Simulation summary

At the r²SCAN level, YSF in Pnma shows a mean phonon frequency (Y) of 165 cm-1, a mean phonon frequency (S) of 230 cm-1 and a mean phonon frequency (F) of 282 cm-1.
According to r²SCAN, BiRuTe in P2_1/c (T/K = 600) has a median free path (heat carriers) of 58 nm, a median speed (heat carriers) of 2.3 km/s and a median lifetime (heat carriers) of 22 ps.